Calculated properties

Q: What does r²SCAN+rVV10 give for Fd-3m LaNi2(100) on Cmcm BaPd(010)?
A: The work of separation is 1.20 J/m², the shortest distance across is 2.48 Å and the contact potential is 1.22 eV.

Q: What does r²SCAN+rVV10 give for a film of full-Heusler Co<sub>2</sub>MnSn(111) on hexagonal CdSe(10-10) (remark: this method failed a lab check: work of separation)?
A: The work of separation is 2.14 J/m².

Task: estimate the r²SCAN+rVV10 result for a film of orthorhombic HfSi(210) on monoclinic Y<sub>2</sub>Si<sub>2</sub>O<sub>7</sub>(110) (remark: this method failed a lab check: work of separation).
Answer: work of separation 1.12 J/m²

Task: estimate the r²SCAN+rVV10 result for a film of zinc-blende BN(110) on trigonal SrZn<sub>2</sub>As<sub>2</sub>(0001).
Answer: work of separation 0.76 J/m², shortest distance across 2.10 Å and interface dipole 0.13 eV

Task: estimate the r²SCAN+rVV10 result for a film of hexagonal Ta<sub>3</sub>AlC<sub>2</sub>(0001) on hexagonal Ru(0001).
Answer: work of separation 6.03 J/m², shortest distance across 2.51 Å and contact potential -0.05 eV

Task: estimate the r²SCAN+rVV10 result for P21/m MoTe2(001) on P-3m1 Ge2As2Te5(0001) (remark: this method failed a lab check: work of separation).
Answer: work of separation 0.30 J/m²

Task: estimate the r²SCAN+rVV10 result for the La(001)/anti-rutile-structured Ti<sub>2</sub>N(101) interface.
Answer: work of separation 2.53 J/m², work of adhesion (at most twice the metal's surface energy) 1.68 J/m², contact angle 0 degrees and spacing 1.93 Å

Task: estimate the r²SCAN+rVV10 result for a film of hexagonal BN(0001) on rhombohedral IrF<sub>3</sub>(0001).
Answer: work of separation 0.56 J/m², shortest distance across 2.23 Å and interface dipole -2.11 eV

Q: What does r²SCAN+rVV10 give for Fm-3m BaS(100) on P63/mmc MoTe2(0001)?
A: The work of separation is 0.37 J/m², the shortest distance across is 3.78 Å and the interface dipole is -0.38 eV.

Q: What does r²SCAN+rVV10 give for a film of cubic LaMg(100) on zircon-type ZrSiO<sub>4</sub>(110) (remark: this method failed a lab check: work of separation)?
A: The work of separation is 1.29 J/m².

Task: estimate the r²SCAN+rVV10 result for a film of trigonal PtSe<sub>2</sub>(0001) on TiO<sub>2</sub>(110) (P4<sub>2</sub>/mnm) (remark: this method failed a lab check: work of separation).
Answer: work of separation 0.32 J/m²

Q: What does r²SCAN+rVV10 give for a film of monoclinic BaTi<sub>2</sub>O<sub>5</sub>(10-1) on orthorhombic perovskite BaTiO<sub>3</sub>(010)?
A: The work of separation is 2.04 J/m², the shortest distance across is 1.87 Å and the interface dipole is 0.24 eV.

Task: estimate the r²SCAN+rVV10 result for a film of orthorhombic TiSi(110) on tetragonal TeO<sub>2</sub>(100) (remark: this method failed a lab check: work of separation).
Answer: work of separation 3.26 J/m²

Q: What does r²SCAN+rVV10 give for the Ca(001)/bixbyite-structured Sc<sub>2</sub>O<sub>3</sub>(110) interface (remark: this method failed a lab check: a work of adhesion's change between two substrates)?
A: The work of separation is 1.19 J/m², the work of adhesion (at most twice the metal's surface energy) is 1.10 J/m² and the contact angle is 0 degrees.

Q: What does r²SCAN+rVV10 give for the Nb(110)/tugarinovite-structured MoO<sub>2</sub>(010) interface (remark: this method failed its lab check)?
A: The work of separation is 3.39 J/m², the work of adhesion (at most twice the metal's surface energy) is 3.39 J/m² and the contact angle is 68 degrees.

Task: estimate the r²SCAN+rVV10 result for Cr(110) on BeO(10−10) (wurtzite structure) (remark: this method failed a lab check: a work of adhesion's change between two substrates).
Answer: work of separation 1.38 J/m², work of adhesion (at most twice the metal's surface energy) 1.38 J/m² and contact angle 124 degrees

Q: What does r²SCAN+rVV10 give for P41212 TeO2(101) on P-3m1 Ba5Ta4O15(0001)?
A: The work of separation is 0.58 J/m², the shortest distance across is 1.95 Å and the interface dipole is 0.82 eV.

Q: What does r²SCAN+rVV10 give for the Cu(001)/fluorite-structured CoSi<sub>2</sub>(111) interface?
A: The work of separation is 3.19 J/m², the work of adhesion (at most twice the metal's surface energy) is 3.19 J/m², the contact angle is 55 degrees and the spacing is 1.74 Å.

Q: What does r²SCAN+rVV10 give for the Cu(111)/Ti-terminated aluminium diboride-structured TiB<sub>2</sub>(0001) interface?
A: The work of separation is 4.37 J/m², the work of adhesion (at most twice the metal's surface energy) is 3.71 J/m², the contact angle is 0 degrees and the spacing is 2.21 Å.

Task: estimate the r²SCAN+rVV10 result for a film of α-CaF<sub>2</sub>(111) on trigonal CaMg<sub>2</sub>As<sub>2</sub>(0001).
Answer: work of separation 0.42 J/m², shortest distance across 2.10 Å and interface dipole -0.97 eV

Q: What does r²SCAN+rVV10 give for a film of hexagonal Hf<sub>2</sub>S(0001) on hexagonal CuAlO<sub>2</sub>(10-10) (remark: this method failed a lab check: work of separation)?
A: The work of separation is 3.32 J/m².

Task: estimate the r²SCAN+rVV10 result for Ga(010) on W2C(101) (ζ-Fe2N structure).
Answer: work of separation 3.07 J/m², contact angle 0 degrees and spacing 1.63 Å

Q: What does r²SCAN+rVV10 give for Pnnm FeP2(010) on Aea2 Si2CN4(100)?
A: The work of separation is 1.28 J/m², the shortest distance across is 1.68 Å and the interface dipole is 0.27 eV.

Q: What does r²SCAN+rVV10 give for a film of tetragonal Si<sub>3</sub>Ge(112) [diamond structure (110)] on tetragonal AlInP<sub>2</sub>(100) [zincblende (110)], lattice match 2?
A: The work of separation is 2.48 J/m², the shortest distance across is 2.29 Å and the interface dipole is 0.28 eV.